DFT results

According to B3LYP-D4/C-PCM, SiF3–OSi(OSiH3)3 + H3O⁺(aq) (Si–O acid hydrolysis, SiO2 cluster model) (3 extra explicit H2O, [etchant] = 1 M, associative pathway) (remark: this method missed its lab check; probably too high, as the hydronium must stay beside the bond) has an increase in Gibbs energy at 25 °C across the pair of points setting the barrier in ωB97M-V of 63.4 kJ mol⁻¹.